Calculated properties

r2SCAN gives the (001) face of YWC2 (space group Pnma) a work function of 4.40 eV.

r2SCAN predicts that the (01-15) surface of Mn3Co4Si (space group R-3m) has a work function of 4.23 eV.

r2SCAN gives the (001) face of Ca2GaN (space group Cmcm) a work function of 3.05 eV.

r2SCAN predicts that the (100) face of rock-salt scandium arsenide has a work function of 4.34 eV.

In experiments on Ti2O3 (R-3c), the work function is 3.9 eV (single crystal, (10-12) face, UHV cleaved). r2SCAN gives the (11-23) face of corundum-type titanium(III) oxide (space group R-3c) a work function of 2.94 eV.

r2SCAN+rVV10 predicts that the (011) face of La3Mg7In4 (space group Immm) has a work function of 3.49 eV.

r2SCAN predicts that the (214) face of Sc4OsPt3 (space group P4/mmm) has a work function of 3.50 eV.

r2SCAN predicts that the (011) face of V5AlC2 (space group Immm) has a work function of 3.87 eV.

r2SCAN+rVV10 gives the (310) face of PrPd2Sn4 (space group Cmcm) a work function of 4.24 eV.

r2SCAN+rVV10 predicts that the (001) surface of MgTiIn2 (space group P4/mmm) has a work function of 3.68 eV.

r2SCAN gives the (116) surface of TaMo4 (space group I4/mmm) a work function of 3.87 eV.

r2SCAN+rVV10 gives the (150) face of CaNiIn4 (space group Cmcm) (no spin) a work function of 3.92 eV.

r2SCAN+rVV10 predicts that the (10-11) face of Sr3Pd2 (space group R-3) has a work function of 2.79 eV.

r2SCAN predicts that the (10-17) face of Hf5N4 (space group R-3m) has a work function of 2.74 eV.

r2SCAN gives the (10-14) face of Sc5N4 (space group R-3m) a work function of 2.87 eV.

PBEsol gives the (100) face of TaGe (space group P2_13) a work function of 4.22 eV.

r2SCAN gives the (012) face of NdCoAl4 (space group Pmma) (no spin) a work function of 4.13 eV.

r2SCAN predicts that the (001) face of SrTa2Ir2 (space group I4/mmm) has a work function of 2.48 eV.

r2SCAN predicts that the (001) face of Zr3Si (space group P4_2/n) has a work function of 3.78 eV.

r2SCAN predicts that the (001) face of TaNb4Ge3 (space group I4/mcm) has a work function of 3.83 eV.

r2SCAN gives the (211) face of full-Heusler Co2VSi a work function of 4.30 eV.

r2SCAN predicts that the (110) face of Sc2IrIn (space group P4/mmm) has a work function of 3.93 eV.

r2SCAN+rVV10 gives the (001) face of Sc2Mg2Zn (space group I4/mmm) a work function of 3.37 eV.

r2SCAN gives the (10-10) face of Ti6Ga2N (space group P-3m1) a work function of 4.24 eV.